- a-InGaZnO4, O atom (bonded to 1 In, 1 Ga and 1 Zn; 3.98 Å from the defect) at an O vacancy holding one H (charge -1; as H on metal; the missing O was bonded to 2 In, 1 Ga and 1 Zn; nearest metals Zn at 1.6 Å, Ga at 2.2 Å, In at 2.4 Å, Ga at 3.1 Å and In at 3.3 Å): r2SCAN (remark: such values missed their lab check; a learned potential made the glass; metals trap two of the electrons, and in HSE06 such forms are almost never as stable as charge +1) NQCC C_Q for ¹⁷O 4.24 MHz, quadrupolar asymmetry 0.84